Computed values

With HSE12s, we obtain for W2SeS2Te (Cm, no. 8) a calculated E_gap of 0.76 eV.
Calculations on ScAlN2 (R3m, no. 160) (+3% uniaxial strain along [0001]) with HSE06 yield a calculated E_gap of 4.13 eV.
Calculations on SrSn4Se2S3 (Immm, no. 71) (on the lattice of SrPb4Se2S3) with HISS yield a calculated E_gap of 0.82 eV.
With r2SCAN+rVV10, we obtain for PbSn4SeTe4 (I4mm, no. 107) (remark: doubtful: the gap is so narrow that the bands may be crossed or inverted) a calculated E_gap of 0.11 eV.
Calculations on W2VSi6 (C222, no. 21) with HSE06 yield a calculated E_gap of 0.00 eV.
Calculations on VTa4NbC6 (P3m1, no. 156) with HSE12s yield a calculated E_gap of 0.00 eV.
With HSE06, we obtain for ScCuRhSi2 (I-4m2, no. 119) a calculated E_gap of 0.00 eV.
With AM05, we obtain for LiNbO3-type ZnTiO3 (R3c, no. 161) (+1.6% uniaxial strain along [1-100]) a calculated E_gap of 2.92 eV. In the lab, unstrained ZnTiO3 (R-3) shows a band gap of 3.06 eV.